Simulation summary

## wz-AlN:Ca,Ta with 33.3% Ca and 16.7% Ta as percentages of all cation sites, unstressed, disorder represented by a single Al24Ca16Ta8N48 quasirandom cell
HSE06 hybrid DFT results
remark: not checked against measurements
lattice constant a: 3.427 Å
lattice constant c: 5.128 Å

## zinc blende boron monophosphide (F-43m), interstitial Ru atom
DD-RSH-CAM results
remark: a lower state may be missing; less sure for a partly filled d or f shell; a charge may not be stable; this method missed its lab check
transition level above valence band (+2/+1): 0.00 eV
transition level below conduction band (+2/+1): 1.95 eV

## a-In–Ga–Zn–O with cation ratio In:Ga:Zn = 2:2:1, H atom (neighbours Ga at 1.82 Å (which has 4 O), In at 1.86 Å (5 O); nearest O at 2.20 and 2.41 Å) at interstitial H (charge -1; as H on metal; nearest metals Ga at 1.8 Å, In at 1.9 Å, Ga at 2.8 Å, In at 3.1 Å and In at 3.3 Å)
LAK on r2SCAN geometries results
remark: such values missed their lab check, which had only other elements; a learned potential made the glass; usually not the lowest form at this charge
quadrupole coupling C_Q of ²H: 0.044 MHz
field-gradient asymmetry η: 0.50

## monoclinic hafnium(IV) oxide, Na atom occupying a Hf lattice site, spin-polarized, total moment 0 μB at charge state -1 and 1 μB at charge state -2
DD-r2SCAN results
remark: one charge is never the lowest (negative U); from an extrapolated curve; such values missed their lab check
relaxation energy (charge -1, from the geometry of charge -2): 2.92 eV

## amorphous InGaZnO4 of low density (5.24 g/cm³), In atom (bonded to 5 O; 2.67 Å from the defect) at interstitial H (charge -1; as a hydroxyl; nearest metals In at 2.5 Å, In at 2.7 Å, Zn at 2.8 Å, In at 2.8 Å and In at 3.1 Å)
HSE06 on r2SCAN geometries results
remark: such values missed their lab check, which had only other elements; a learned potential made the glass; metals trap two of the electrons, and in HSE06 such forms are almost never as stable as charge +1; includes a lasting rearrangement of the glass
quadrupole coupling C_Q of ¹¹⁵In: -326 MHz

## gaseous RhCp(C2Me2), name: (2-butyne)(cyclopentadienyl)rhodium
r2SCAN-D4//ωB97X-D3(BJ) results
remark: not checked against measurements
vertical ionization energy: 7.41 eV
adiabatic ionization energy: 6.84 eV
vertical electron affinity: 0.24 eV
adiabatic electron affinity: 0.60 eV
anion vertical detachment energy: 0.83 eV

## fcc Cu(111) / Al2Mo-terminated R-3c Al5Mo(0001) junction, stack given from the bottom upwards, 4:1 matched surface cells, coherency strain up to 1.6%, azimuthal misorientation 28° between successive crystals' close-packed rows
DFT (PBEsol) results
remark: the same calculation in r2SCAN missed its lab check; an idealized interface
work of adhesion (between the lower Cu and the upper Al5Mo): 3.12 J/m²

## free pair of neutral helium and nitrogen atoms, most stable electronic state found, E = 0 for the dissociated atoms
scalar-relativistic Hartree-Fock results
remark: not checked against measurements
interaction energy (0.25 Å apart): 266.4 eV
interaction energy (0.3 Å apart): 178.4 eV
interaction energy (0.35 Å apart): 122.0 eV
interaction energy (0.4 Å apart): 84.77 eV
interaction energy (0.45 Å apart): 59.77 eV
interaction energy (0.5 Å apart): 42.77 eV

## lone tantalum atom on a free-standing one-layer GaS membrane with one missing S atom in the top face
rev-vdW-DF2 on r2SCAN+rVV10 geometries results
remark: not checked against measurements; the top is a crossing of two electronic states; assumes that the spin changes freely
barrier to pass through the sheet from its deepest site: 3.94 eV

## reaction dmap* + NH3* → Hdmap* + NH2* on Ni(111), Hdmap: 1-dimethylamino-2-propanol, dmap: 1-dimethylamino-2-propoxide
RPBE//rev-vdW-DF2 results
remark: not checked against measurements
reaction energy (each species adsorbed separately): 0.65 eV

## clean Ru(0001), reaction Hf(OtBu)4 → Hf(OtBu)3* + OtBu* (Hf(OtBu)4 = tetrakis(tert-butoxo)hafnium) at a full inhibitor layer of ethanol (bound by EtOH → C2H5O* + ½ H2; 5.7 per nm²), cell footprint 1.57 nm², gas pressure set to 10 Pa
transition-state theory on r2SCAN+rVV10 results
remark: not checked against measurements; from a constrained structure, not a true saddle; the final products' energy is unknown; the inhibitors move aside, over an unknown barrier; with estimated vibrations
log10 of the net rate per site in s⁻¹, ignoring competing reactions (150 °C): -36.7
log10 of the net rate per site in s⁻¹, ignoring competing reactions (250 °C): -30.7
log10 of the net rate per site in s⁻¹, ignoring competing reactions (350 °C): -26.6

## amorphous TiO2 film surface with an areal OH density of 4.1/nm², reaction O-H* + RuCpEt(CO)2 → O-RuEt(CO)2* + CpH (RuCpEt(CO)2 = dicarbonyl(cyclopentadienyl)(ethyl)ruthenium), slab cell with a surface area of 1.46 nm²
r2SCAN+rVV10 results
remark: one patch of a glass that a learned potential made
Bader charge of the reacting O atom at the transition state: -1.10 e
Bader charge of the reacting H atom at the transition state: 0.40 e
Bader charge of the reacting Ru atom at the transition state: 0.98 e

## gas-phase reaction Ga(NMe2)3 + HF → GaF(NMe2)2 + HNMe2
transition-state theory on ωB97M(2)//PBE0-D3(BJ) results
remark: not checked against measurements; the reactants first form a complex; the barrier from the reactants' complex may be much higher
log10 of the rate per molecule in s⁻¹ under 100 Pa of the co-reactant (300 °C): 6.6
log10 of the rate per molecule in s⁻¹ under 100 Pa of the co-reactant (400 °C): 6.0

## gas-phase dissociation GeCl3(OiPr) → GeCl3 + OiPr
r2SCAN-D4//ωB97X-D3(BJ) results
remark: not checked against measurements
bond dissociation energy at 0 K: 3.45 eV

## 2×1-reconstructed Si(100) slab with both atoms of every dimer singly H-terminated, O atom (in C5H3F6O2; bonded to H and C; donating an H bond to O) of reacted hexafluoroacetylacetone (enol) (turned into C5H3F6O2 (with H from the slab, on Si)), 0.85 nm⁻² coverage
r2SCAN ΔSCF on r2SCAN+rVV10 geometries results
remark: its lab check passed, but had no case like this; other products may be lower
core-level O 1s binding energy (from the vacuum level of the adsorbate-free surface, calibrated to one measured line): 538.13 eV

## gas-phase dissociative ionization e⁻ + Cu(OiPr) → Cu⁺ + OiPr + 2 e⁻
B2GP-PLYP-D3(BJ)//ωB97X-D3(BJ) results
remark: not checked against measurements
thermochemical threshold energy at 0 K: 10.52 eV

## the reaction CH2CO* → CH2C* + O* on Ir(211)
r2SCAN+rVV10//rev-vdW-DF2 results
remark: the same calculation in rev-vdW-DF2 missed its lab check
activation barrier from the adsorbed reactant: 0.40 eV
energy of the transition state relative to the gas-phase reactant: -2.04 eV

## 4H-carborundum, interstitial Fe atom, 4H polytype, charge -1, spin 1/2, about C1 symmetry, nucleus: Fe with 4 C at 1.98 to 2.02 Å and 6 Si at 2.19 to 2.27 Å, part of the defect and with the most spin
DD-PBE0 on HSE06 geometries results
net spin on the atom (in its Voronoi cell): 0.880 electrons

## bare Mo(110), reaction MoOCl4 → MoOCl3* + Cl* at a full inhibitor layer of trimethoxy(propyl)silane (bound by Si(nPr)(OMe)3 → SiC5H13O2* + CH2O* + ½ H2; 2.0 per nm²), less one molecule per cell,, 1.54 nm² cell, gas at 10 Pa
transition-state theory on rev-vdW-DF2//r2SCAN+rVV10 results
remark: not checked against measurements; an upper limit; its electronic state is in doubt; with estimated vibrations
log10 of the net rate per site in s⁻¹, ignoring competing reactions (250 °C): 4.2
log10 of the net rate per site in s⁻¹, ignoring competing reactions (400 °C): 4.1
log10 of the net rate per site in s⁻¹, ignoring competing reactions (550 °C): 4.1

## β-trisilicon tetranitride, complex of a C atom occupying a Si lattice site and a missing Si atom, charge 0, spin 1, about C1 symmetry, nucleus: N with 2 Si at 1.63 to 1.64 Å, 2.97 Å from the atom with the most spin
HSE06 hybrid DFT results
remark: the ground state is unsure
isotropic ¹⁴N hyperfine coupling a: 7.35 MHz
axial ¹⁴N hyperfine coupling b (A∥ = a + 2b): 2.07 MHz
quadrupole coupling eQVzz/h of ¹⁴N: -0.96 MHz
field-gradient asymmetry η: 0.38
net spin on the atom (in its Voronoi cell): 0.085 electrons
net s spin on the atom (in its PAW sphere): 0.006 electrons

## Ca-doped m-ZrO2 (space group P21/c), 3.12 cat.% Ca, with 1.56% compensating and 1.56% uncompensated vacancies on the O sites, unstressed, disorder represented by a single Zr31CaO62 quasirandom cell
DFT (PBEsol) results
remark: not checked against measurements
mean static permittivity (at fixed strain): 20.6
mean optical permittivity: 5.46
lowest principal static permittivity (at fixed strain): 17.1
middle principal static permittivity (at fixed strain): 21.5
highest principal static permittivity (at fixed strain): 23.2

## wurtzite GaN (P63mc), Sb on Ga's site, net spin 1 μB at charge +1 and 0 μB at charge 0
DD-r2SCAN results
remark: one vibration describes it poorly; such values missed their lab check
Huang Rhys factor (charge +1, from the geometry of charge 0): 40
effective phonon energy (charge +1, along the +1/0 configuration coordinate): 34 meV
Huang Rhys factor (charge 0, from the geometry of charge +1): 20
effective phonon energy (charge 0, along the +1/0 configuration coordinate): 32 meV
emission width at 0 K (hole capture at charge 0): 0.47 eV

## gas-phase reaction Si(iPr)Cl3 → SiCl3 + iPr
ωB97M(2)//PBE0-D3(BJ) results
bond dissociation enthalpy at 298 K: 376.7 kJ/mol

## single Cu atom on freestanding pristine monolayer SnS2 in the 1T phase
rev-vdW-DF2 on r2SCAN+rVV10 geometries results
remark: the same calculation in r2SCAN+rVV10 missed its lab check
binding energy (at its deepest site, against the free atom, positive if bound): 2.86 eV
energy relative to the free atom (at the transition state for passing through): -0.79 eV

## substitutional Hf on an Ga site near the amorphous Al2O3/amorphous InGaZnO4 interface, distance from interface 1 into the amorphous InGaZnO4: 3.8 Å
r2SCAN meta-GGA results
remark: one site in one model; shallow levels aren't counted; includes a wider rearrangement of the stack
stable charge across the gap of amorphous InGaZnO4: 1 e

## amorphous Al2O3 film surface with an areal OH density of 7.2/nm², reaction O-[C3H9Si]* + Mo(NMe2)4 → O-Mo(NMe2)3* + [C3H9Si]NMe2 (Mo(NMe2)4 = tetrakis(dimethylamido)molybdenum) at a full inhibitor layer of (dimethylamino)trimethylsilane (bound by SiMe3(NMe2) + H* → SiC3H9* + C2H7N; 2.7 per nm²), less one molecule per cell,, slab cell with a surface area of 1.11 nm²
r2SCAN+rVV10 results
remark: not checked against measurements; an unconfirmed saddle; one patch of a glass that a learned potential made; the slab has a lower form
transition-state energy (relative to the separated reactants): 1.12 eV
activation barrier (from the adsorbed state): 2.00 eV

## clean W(110), ordered monolayer of the phosphonic acid C8H19O3P (R-PO(OH)2 → RPO3H* + ½ H2, R = octyl), grafting density 4.04 molecules/nm², 2 per simulation cell
rev-vdW-DF2 results
remark: this kind of calculation missed its lab check; such changes were mostly too negative
change in work function on coating: -2.92 eV

## AlCl3 on an otherwise clean Al(111) surface, associative (non-dissociative) adsorption at 0.91 nm⁻²
vdW-DF2 results
remark: the same calculation in r2SCAN+rVV10 missed its lab check
adsorption energy (against half a free Al2Cl6 molecule): -0.49 eV

## a-In–Ga–Zn–O with cation ratio In:Ga:Zn = 4:1:1, O atom (neighbours In at 2.00 Å (which has 5 O), In at 2.06 Å (6 O), In at 2.19 Å (5 O)), pristine structure from quench run 3, 1 eV line broadening, absolute energy scale set by the measured peak of ZnO
LAK with a full core hole on r2SCAN geometries results
remark: such values missed their lab check; a learned potential made the glass
peak energy of the O K-edge absorption (5th of 5 peaks): 545.2 eV

## F-43m GaAs containing 6.9×10²⁰ cm⁻³ of Mg_Ga defects (3.12% of Ga sites), neutral dopants in a periodic supercell, undoped r2SCAN lattice parameters, without SOC
TASK on r2SCAN geometries results
remark: the same calculation in HSE06 missed its lab check
rise of the absorption edge (undoped host with as many holes in rigid bands): 0.421 eV
optical effective mass (undoped host with as many holes in rigid bands): 0.400 m_e
unscreened plasma energy (undoped host with as many holes in rigid bands): 1.54 eV

## InGaZnO4 (R3m) doped with tin to 4.9×10²⁰ atoms/cm³ (4% of the gallium sites), host crystal with unmixed Ga and Zn layers at its undoped r2SCAN lattice constants, regularly spaced neutral dopants, without spin-orbit effects
LAK on r2SCAN geometries results
remark: the same calculation in HSE06 missed its lab check
optical effective mass along c (undoped host with as many electrons in rigid bands): 0.361 m_e
optical effective mass perpendicular to c (undoped host with as many electrons in rigid bands): 0.358 m_e

## reaction 4/3 CoAl(s) + [CoCl2]2(g) → 10/3 Co(s) + 2/3 [AlCl3]2(g)
rev-vdW-DF2 results
remark: this method missed its lab check, putting depositions too far uphill
electronic reaction energy: -4.67 eV
reaction free energy with each gas at 1 bar (200 °C): -4.15 eV
reaction free energy with each gas at 1 bar (300 °C): -4.04 eV
reaction free energy with each gas at 1 bar (400 °C): -3.94 eV